Simulation summary

We ran B2GP-PLYP-D3(BJ)//ωB97X-D3(BJ) on fragmentation of a free Fe(PF₃) molecule into Fe⁺ + PF₃⁻ by inelastic electron scattering (remark: not checked against measurements; a ground state's spin is unsure) and found that its 0 K thermochemical limit for the reaction is 8.23 eV. We ran rev-vdW-DF2//r²SCAN+rVV10 on the etch step (*O)2SnF2 + H2O(g) → (*O)SnF2(OH) + *OH (H2O breaking the Sn-O back bond; once the site has reacted with 1 HF; Sn in place of the reacting Si atom; the site also has a dative bond to *OH) on α-cristobalite SiO2(101) with 4.9 single silanols per nm² (1.63 nm² cell) (remark: r2SCAN+rVV10 missed its lab check on barriers; the saddle covers only part of the step) and found that its E_a (from the adsorbed state) is 1.47 eV, its saddle-point energy relative to the separated-reactant asymptote is 0.49 eV and its backward barrier is 0.75 eV.